Computed values

Compound & Space group & Case & Method & Remark & Result \\
\hline
BeCu$_{2}$Br$_{4}$(100) surface & No. 121 & 11.2-Å-thick slab & DFT (LDA) & - & E$_{vac}$ − E$_{VBM}$ 6.0 eV \\
θ-CuGa$_{2}$ & - & Zn on the Cu site (Zn$_{\mathrm{Cu}}$), site fraction 1/8 & OFR2 & doubtful: it includes the strain energy of another functional's geometry & substitution energy E$_{sub}$ 0.5 eV \\
V$_{2}$IrC(11-20) surface & No. 160 & 5.6-Å-thick slab & HSEsol & - & work function φ 4.3 eV \\
WPd$_{3}$ & No. 139 & Li on the Pd site (Li$_{\mathrm{Pd}}$) (site 2 of 2), with 6.67% lithium & DFT (r2SCAN) & - & density of states N(E) averaged over approximately E$_{F}$ ± 0.4 eV 0.620 states/eV per atom \\
monoclinic Cs$_{2}$GeSe$_{4}$SnSr & Cm & - & SevenNet-0 (machine-learned potential) & - & E$_{form}$ -1.1 eV per atom \\
Bi$_{2}$Sb$_{2}$S$_{3}$Te$_{3}$ & No. 12 & neutral vacant Te site (Va$_{\mathrm{Te}}$) (6-fold site), 30-atom supercell, referenced to the pure elements & SevenNet-l3i5+D3(BJ) (machine-learned potential) & - & E$_{form}$ 1.2 eV \\
ordered Ge$_{0.2}$Si$_{0.8}$C & No. 5 & neutral interstitial Li atom (Li$_{\mathrm{i}}$), 40-atom supercell, referenced to the pure elements & mBEEF & doubtful: it includes the strain energy of another functional's geometry & E$_{form}$ 2.1 eV \\
PdRuF6 & R-3 & - & DFT (r2SCAN) & - & lowest zone-centre optic mode frequency (negative when imaginary) -895.4 cm^-1 \\
Ga$_{2}$Al$_{5}$As$_{7}$ & No. 160 & neutral vacant As site (Va$_{\mathrm{As}}$) (site 2 of 7), 42-atom supercell, referenced to the pure elements & hybrid DFT (HSE06) & doubtful: it includes the strain energy of another functional's geometry & E$_{form}$ 3.8 eV \\
PdNiGeSi & No. 26 & - & PET-OMat-S (machine-learned potential) & - & E$_{form}$ -0.4 eV per atom \\
arsenopyrite-type RhSb$_{2}$(001) surface & - & 12.0-Å-thick slab & DFT (r2SCAN) & - & work function φ 4.6 eV \\
Sc$_{2}$RhGa$_{3}$ & No. 194 & - & DFT (r2SCAN) & - & E$_{form}$ -0.8 eV per atom \\
ordered ZnSe$_{0.2}$Te$_{0.8}$ & No. 119 & Ga on the Zn site (Ga$_{\mathrm{Zn}}$) (site 2 of 3), site fraction 1/15 & DFT (r2SCAN) & - & cell length a 4.284 Å; c lattice constant 30.22 Å; mean distance between the dopant and its 4 nearest neighbours 2.757 Å; volume change per atom 1.419 % \\
Ti$_{4}$Mo(110) surface & No. 87 & 10.1-Å-thick slab & DFT (PBEsol) & - & density of states N(E) averaged over approximately E$_{F}$ ± 0.2 eV 1.478 states/eV per atom \\
Ba2MgBi2 & Ibam & - & PET-OMat-S (machine-learned potential) & - & E$_{form}$ -0.8 eV per atom \\
ordered Hf$_{0.5}$Zr$_{0.5}$Zn$_{2}$ & No. 216 & Y on the Hf site (Y$_{\mathrm{Hf}}$), site fraction 1/4 & DFT (r2SCAN) & - & substitution energy E$_{sub}$ -0.1 eV \\
CaRh$_{2}$Ge$_{2}$ & No. 139 & - & DFT (r2SCAN) & - & cell length a 4.143 Å; c lattice constant 10.40 Å \\
Sc$_{2}$FeSi$_{2}$(010) surface & No. 12 & 3.9-Å-thick slab & hybrid DFT (HSE06) & - & density of states N(E) averaged over approximately E$_{F}$ ± 0.2 eV 0.536 states/eV per atom \\
Fe$_{2}$PtNi(100) surface & No. 119 & 5.5-Å-thick slab & DFT (r2SCAN) & doubtful: it includes the strain energy of another functional's geometry & surface energy per unit area 2.3 J m⁻² \\
Mo$_{2}$S$_{2}$SeTe & No. 8 & isolated sheet, 2-layer slab & HSEsol & - & computed energy band gap 1.3 eV \\
CaMnNiP2 & I-4m2 & neutral Mn vacancy, 25-atom cell, from the pure elements & DFT (PBEsol) & - & E$_{form}$ 0.7 eV \\
MgCdSSe & No. 156 & Ag on the Mg site (Ag$_{\mathrm{Mg}}$) (next to 4 Se), site fraction 1/8 & DFT (r2SCAN) & - & cell length a 4.176 Å; c lattice constant 13.69 Å; mean distance between the dopant and its 4 nearest neighbours 2.627 Å; volume change per atom 0.175 % \\
NiCl$_{2}$ & No. 186 & isolated sheet, 3-layer slab & TASK & - & CBM depth below vacuum 5.1 eV \\
rutile-type WO$_{2}$(101) surface & - & 7.1-Å-thick slab & DFT (r2SCAN) & doubtful: the cells may differ in a second way, such as a distortion that only some of them made, so their differences needn't come from the stated change & surface energy per unit area 1.7 J m⁻² \\
MgZn$_{2}$F$_{6}$(10-10) surface & No. 162 & 4.4-Å-thick slab & HSEsol & - & computed energy band gap 6.4 eV \\
Cr6GaAs & Pm-3 & Si substituting for Ga, 1 in 4 & LAK & - & density of states N(E) averaged over approximately E$_{F}$ ± 0.4 eV 0.706 states/eV per atom \\
Ru2RhCoAl4 & R3m & (11-20) surface, 4.2 Å film & DFT (PBEsol) & - & work function φ 4.7 eV \\
FrAuSe & No. 63 & - & hybrid DFT (HSE06) & - & E$_{form}$ -0.8 eV per atom \\
ordered Cd$_{0.5}$Zn$_{0.5}$I$_{2}$ & No. 115 & Cu on the Zn site (Cu$_{\mathrm{Zn}}$), site fraction 1/4 & r²SCAN+D3(BJ) & doubtful & total magnetization of the cell 0.333 μB; largest local magnetic moment (spin contribution) 0.129 μB \\
Ta$_{2}$NbW$_{3}$C$_{6}$ & No. 8 & - & DFT (r2SCAN) & - & density of states N(E) averaged over approximately E$_{F}$ ± 0.4 eV 0.497 states/eV per atom \\
Nb$_{3}$Te$_{4}$ & No. 176 & - & SCAN & doubtful: it includes the strain energy of another functional's geometry & E$_{form}$ -0.5 eV per atom \\
UNiO$_{4}$ & No. 74 & neutral vacant O site (Va$_{\mathrm{O}}$) (next to 2 Ni and 1 U), 24-atom supercell, referenced to the pure elements & TM & doubtful: it includes the strain energy of another functional's geometry & E$_{form}$ 3.8 eV \\